MS-B86bl run on Fe2Te3 (space group R-3) finished: computed VBM–CBM gap = 0.00 eV
DFT (LDA) run on SnCu2Sb (space group Amm2, orthorhombic) finished: computed VBM–CBM gap = 0.00 eV
hybrid DFT (HSE06) run on Al4Ni (space group I4/m, tetragonal), -1.2% biaxial strain parallel to (001) finished: computed VBM–CBM gap = 0.00 eV
DFT-PBEsol run on CdHg3S4 (space group P-43m), -3% biaxial strain in the (110) plane finished: computed VBM–CBM gap = 0.00 eV
DFT (r2SCAN) run on Ag3InSb2 (space group Cmcm) finished: computed VBM–CBM gap = 0.00 eV
DFT (LDA) run on CIn4Cl6O (space group R3m) finished: computed VBM–CBM gap = 1.89 eV
PBEsol+DMFT run on BiGa2MnO8 (space group Cmmm, orthorhombic), at the lattice parameters of MnGa2SbO8 finished: computed VBM–CBM gap = 0.00 eV
hybrid DFT (HSE06) run on Lu3CP (space group Cmcm, orthorhombic) finished: computed VBM–CBM gap = 0.00 eV
hybrid DFT (HSE06) run on ordered GaSb0.5As0.5 (space group Cm, monoclinic) finished: computed VBM–CBM gap = 0.00 eV; vs observed: GaSb0.5As0.5 (alloy, F-43m): band gap 0.81 eV
hybrid DFT (HSE06) run on NaAg3ZrSe2S2 (space group Cmm2) finished: computed VBM–CBM gap = 2.21 eV
hybrid DFT (HSE06) run on Cd3CrTe4 (space group P-43m, cubic), at the lattice parameters of CrCu3Te4 finished: computed VBM–CBM gap = 0.00 eV
hybrid DFT (HSE06) run on Al5RhZr (space group P4/mmm, tetragonal), -1.6% biaxial strain parallel to (100) finished: computed VBM–CBM gap = 0.00 eV
hybrid DFT (HSE06) run on PtSnTaS6 (space group P3m1, trigonal) finished: computed VBM–CBM gap = 0.00 eV
r2SCAN+rVV10 run on CrSeS (space group P3m1, trigonal), at the lattice parameters of VSeS finished: computed VBM–CBM gap = 0.00 eV
HSE03 run on BiSn2Pd6Ni3 (space group P3m1, trigonal) finished: computed VBM–CBM gap = 0.00 eV
HSE12 run on USb2 (uranium diantimonide) (space group Pnma, orthorhombic) finished: computed VBM–CBM gap = 0.00 eV; vs observed: USb2 (P4/nmm): band gap 0 eV (a metal, no gap)